DFT results

| compound | space group | observed | theory | energy of formation [eV per atom] |
|---|---|---|---|---|
| Hf2Mo | I4/mmm | - | DFT (LDA) | -0.04 |
| Ti3Co2In3 | P-62m | - | MACE-MPA-0 (machine-learned potential) | -0.27 |
| tetragonal Ru2Ir3Ag | P4/mmm, tetragonal | - | DFT-r2SCAN | 0.10 |
| tetragonal Ta8CuRuRh2 | I4/mmm, tetragonal | - | DFT-HSE06 | -0.24 |
| Al2Se3 | R-3c | Al2Se3 (phase not stated): formation enthalpy -135 kcal/mol, or -1.17 eV/atom (298 K) | PET-OMat-S (machine-learned potential) | -0.76 |
| hexagonal silicon carbide | P63/mmc, hexagonal | SiC (cubic, beta, F-43m): formation enthalpy -0.338 eV/atom (298.15 K) | RPA@r²SCAN | 0.52 |
| monoclinic BeCdHgZnS4 | Pm, monoclinic | - | DFT-r2SCAN | -0.77 |
| GaAl3P2Bi2 | R3m | - | DFT-r2SCAN | -0.20 |